DFT results

When intermetallic AlTaNi2 (P4/mmm, #123) is calculated with RPA@r²SCAN, the formation energy is -0.4 eV/atom.

We ran HSE06+D3 on trigonal selenium (P3_121, #152) ([0001]–[1-100] shear strain: +1.5%) and found that its average nearest-neighbor distance is 2.349 Å, its shortest Se–neighbor distance in the first coordination shell is 2.349 Å and its maximum first-shell bond length around selenium is 2.349 Å.

When nickel germanide (Ni7Ge4) (Imm2, #44) is calculated with r2SCAN, the length of lattice vector a is 3.915 Å, the lattice parameter b is 9.960 Å, the c-axis lattice parameter is 6.794 Å, the calculated density is 8.793 g/cm³ and the average nearest-neighbor distance is 2.359 Å.

We ran rev-vdW-DF2 on Hf3ZrS5Te3 (P3m1, #156) (under biaxial strain of +1.6% in the (0001) plane) and found that its electronic DOS in a window of about ±0.4 eV centered on the Fermi energy is 0.281 states/eV per atom, its ΔE vs. the undeformed cell is 4.666 meV atom⁻¹ and its average of the two in-plane principal stresses (tension taken as positive) is 1.966 GPa.

When silver radium rhenium oxide (AgRa2ReO6) (Fm-3m, #225) is calculated with r2SCAN, the CBM effective mass is 2.96 m_0.

We ran r²SCAN+D3(BJ) on C6H5BrN2 (P-1, #2) and found that its calculated density is 1.809 g/cm³, its average nearest-neighbor distance is 1.183 Å, its length of lattice vector a is 6.460 Å, its lattice parameter b is 7.542 Å, its c-axis lattice parameter is 8.186 Å and its mean radius of the first coordination shell around the bromine site is 2.088 Å.

We ran r2SCAN on intermetallic Mo3Mg (Pm-3n, #223) (using the Mo3Zn cell parameters) and found that its bulk modulus K is 247 GPa.

We ran WC on hafnium zirconium titanium nitride (HfZr2TiN2) (Pm, #6) and found that its electronic DOS in a window of about ±0.2 eV centered on the Fermi energy is 0.484 states/eV per atom.

When M-yttrium tantalate (C2/c, #15) is calculated with LAK (remark: doubtful: it includes the strain energy of another functional's geometry), the structural energy difference relative to the P2/c form is 1.84 meV atom⁻¹.

We ran PBE0 on neodymium niobate (I4_1/a, #88) and found that its max. atomic spin moment m_s is 2.826 Bohr magnetons.

We ran LDA on B11 TiAu (P4/nmm, #129) (under biaxial strain of +2% in the (001) plane) and found that its calculated band gap E_g is 0.0 eV.

When C26H8F4N4S2 (P2_1/c, #14) (at p = 1 GPa) is calculated with HSE06+D3, the calculated band gap E_g is 0.8 eV.

We ran vdW-DF3-opt1 on Hf4WS4Se6 (P3m1) (remark: doubtful: the average over energy may be far from the value at the Fermi level itself, and can even change the other way) and found that its electronic DOS in a window of about ±0.4 eV centered on the Fermi energy is 0.218 states/eV per atom.

When calcium bismuth zirconium oxide (CaBi2ZrO6) (R3, #146) is calculated with MVS, the CBM effective mass is 0.88 m_0.

We ran PBEsol on intermetallic CoPd4 (I4/m, #87) (ferromagnetic configuration) and found that its formation energy is 0.0 eV/atom.

When GaSCl (R3m, #160) is calculated with r²SCAN+D3(BJ), the average volume per atom is 23 Å3/atom.

When C10H6Cl2N2S2 (P-1, #2) (at p = 4 GPa) is calculated with HSE06+D3, the CBM effective mass is 0.78 m_0.

We ran HSEsol on Mn4SnC2As (P-6m2) (remark: not the ground state; doubtful) and found that its average volume per atom is 13 Å3/atom.

We ran AM05 on silver gold antimonide (Ag12AuSb3) (Fmm2, #42) (remark: doubtful: it includes the strain energy of another functional's geometry) and found that its formation energy is 0.0 eV/atom.

We ran r2SCAN on Cd2Ga2Sn3 (P1) and found that its average volume per atom is 24 Å3/atom.

We ran HSE12s on C7H3F2As (P2_1/m, #11) and found that its calculated E_g^dir is 3.259 eV.

When gallium niobate (C2/m, #12) (under biaxial strain of +4.5% in the (001) plane) is calculated with MACE-MPA-0 (machine-learned potential), the ΔE vs. the undeformed cell is 40.51 meV atom⁻¹ and the average of the two in-plane principal stresses (tension taken as positive) is 9.614 GPa.

We ran PBEsol on Ti6CrSb2 (Amm2) (-2% uniaxial strain along [001]) and found that its length of lattice vector a is 3.396 Å, its lattice parameter b is 12.74 Å, its c-axis lattice parameter is 7.112 Å, its calculated density is 6.292 g/cm³, its average nearest-neighbor distance is 2.615 Å and its shortest Sb–neighbor distance in the first coordination shell is 2.796 Å.

We ran PBEsol on AgCd2AlS4 (I-42m) and found that its elastic constant C33 is 79.12 GPa, its elastic constant C44 is 26.46 GPa, its Poisson's ratio from the Hill-averaged bulk and shear moduli is 0.369, its polycrystalline P-wave velocity is 4.556 km s⁻¹, its transverse sound velocity v_t of the polycrystalline aggregate is 2.073 km s⁻¹ and its Debye temperature Θ_D from the average sound velocity is 245.8 K.